rev-vdW-DF2 run on surface reaction BH₃(ads) + F(ads) → BH₂(ads) + HF(ads) on Mo(321) bearing 10.8 preadsorbed F per nm², surface cell area 1.11 nm² (remark: not checked against measurements; the layer rearranges into a higher form than its reference, and a lower one may exist) finished: reaction energy with each species adsorbed separately = 0.70 eV
rev-vdW-DF2 run on NH3 adsorbed on Ru(0001) precovered with 1.9 (MeCp) per nm², 1.59 nm² cell finished: net QTAIM charge on the adsorbate = 0.09 e, adsorption-induced work function shift Δφ = -0.30 eV, highest-frequency harmonic mode of the adsorbate = 3424 cm^-1
optB86b-vdW on r²SCAN geometries run on hexagonal pentatitanium trisilicide (space group #193), antimony in an interstitial position (Sbᵢ) (remark: not checked against measurements; it pushes an atom of Si off its site) finished: solution energy of Sb relative to bulk Sb = 0.42 eV
r²SCAN ΔSCF on r²SCAN+rVV10 geometries run on non-crystalline HfO₂ carrying 6.7 fluorine atoms per nm² of surface, Cl atom (bonded to H, and to Hf of the surface; donating an H bond to F) of intact adsorbed HCl, areal coverage of 0.84 per square nanometer (remark: its lab check passed, but had no case like this; one small patch, and a learned potential made the glass; the surface is metastable, as it has a lower form; at best metastable, as a reacted form is lower) finished: Cl 2p3/2 binding energy (referenced to the vacuum level of the adsorbate-free surface, calibrated to one measured line) = 206.96 eV